r2SCAN predicts that Ni migration by the interstitial mechanism in 4H-SiC [P63mc] (path: the lowest for long-range travel within one plane, charge 0) (remark: not checked against measurements) has a lowest eigenvalue of the saddle-point elastic dipole tensor relative to the orientation-averaged ground state (positive for lattice expansion) of -0.1 eV, an intermediate principal value of the saddle-point elastic dipole tensor relative to the orientation-averaged ground state (positive = expansive) of 7.8 eV and a maximum eigenvalue of the elastic dipole difference P_saddle − ⟨P_gs⟩, with ⟨ ⟩ the average over orientations (positive = expansive) of 13.5 eV.
r2SCAN predicts that C migration by the interstitial mechanism in monoclinic HfO2 [P21/c] (path: the lowest for long-range travel within one plane, charge -2) (remark: a rival form or path lies close; not checked against measurements) has a lowest eigenvalue of the saddle-point elastic dipole tensor relative to the orientation-averaged ground state (positive for lattice expansion) of -5.8 eV, an intermediate principal value of the saddle-point elastic dipole tensor relative to the orientation-averaged ground state (positive = expansive) of -3.6 eV and a maximum eigenvalue of the elastic dipole difference P_saddle − ⟨P_gs⟩, with ⟨ ⟩ the average over orientations (positive = expansive) of 11.5 eV.